When Fm-3m TmN(100) on R-3c Al2O3(0001) is calculated with r2SCAN+rVV10, the work of separation is 1.93 J/m², the shortest distance across is 1.86 Å and the interface dipole is 0.374 eV.
We ran r2SCAN+rVV10 on rhombohedral NaHoS2(10-14) on a tetragonal SnO2(100) substrate and found that its work of separation is 0.645 J/m², its shortest distance across is 2.34 Å and its interface dipole is -1.01 eV.
When fcc Ag(110) on an orthorhombic Bi2TeO5(100) substrate is calculated with r2SCAN+rVV10 (remark: this method failed a lab check: work of separation), the work of separation is 0.629 J/m².
We ran r2SCAN+rVV10 on fcc Al(100) on a tetragonal V8N(100) substrate and found that its work of separation is 3.99 J/m², its shortest distance across is 2.51 Å and its contact potential is -0.561 eV.
When fcc Al(110) on a rutile RuO2(100) substrate, lattice match 2 is calculated with r2SCAN+rVV10, the work of separation is 5.27 J/m², the shortest distance across is 1.77 Å and the contact potential is -1.85 eV.
We ran r2SCAN+rVV10 on P63/mmc C(0001) on Im-3m Nb(110) and found that its work of separation is 1.55 J/m², its shortest distance across is 2.29 Å and its contact potential is -0.524 eV.
When cubic Rb2O(111) on a tetragonal MgF2(101) substrate is calculated with r2SCAN+rVV10, the work of separation is 0.194 J/m², the shortest distance across is 3.02 Å and the interface dipole is -0.393 eV.
We ran r2SCAN+rVV10 on trigonal CaMg2N2(0001) on a hexagonal CuI(10-10) substrate and found that its work of separation is 0.798 J/m², its shortest distance across is 1.81 Å and its interface dipole is -1.31 eV.
When P-3m1 NiTe2(0001) on P4/nmm Bi2OS2(001) is calculated with r2SCAN+rVV10 (remark: this method failed a lab check: work of separation), the work of separation is 0.354 J/m².
We ran r2SCAN+rVV10 on c-BN(100) on a pyrite-type RuSe2(100) substrate and found that its work of separation is 0.615 J/m², its shortest distance across is 1.97 Å and its interface dipole is 0.556 eV.
When antiperovskite Na3OCl(110) on a tetragonal CuGaSe2(110) substrate is calculated with r2SCAN+rVV10, the work of separation is 0.285 J/m², the shortest distance across is 2.81 Å and the interface dipole is -1.07 eV.
We ran r2SCAN+rVV10 on cubic Fe(110) on a zinc-blende AlSb(110) substrate (remark: this method failed a lab check: work of separation) and found that its work of separation is 2.27 J/m².
When rhombohedral SrCN2(01-12) on a tetragonal XeF2(101) substrate is calculated with r2SCAN+rVV10, the work of separation is 0.338 J/m², the shortest distance across is 2.56 Å and the interface dipole is -0.634 eV.
When tetragonal Ga2AsP(100) [zincblende (110)] on a rock-salt LuN(100) substrate is calculated with r2SCAN+rVV10, the work of separation is 0.744 J/m², the shortest distance across is 2.03 Å and the interface dipole is 1.35 eV.
We ran r2SCAN+rVV10 on FeB-type ZrGe(001) on an orthorhombic Ir3Si4(100) substrate and found that its work of separation is 2.49 J/m², its shortest distance across is 2.46 Å and its contact potential is -0.860 eV.
When R-3m Ge4As2Te7(0001) on Pca21 HfO2(100) is calculated with r2SCAN+rVV10, the work of separation is 0.377 J/m², the shortest distance across is 3.06 Å and the interface dipole is -0.480 eV.